Calculated properties

crystal; symmetry; method; calculated least direct gap [eV]
FeOsO4; P2/c; r²SCAN+U; 1.02
monoclinic MnCoLa2O6; -; r²SCAN+U; 1.99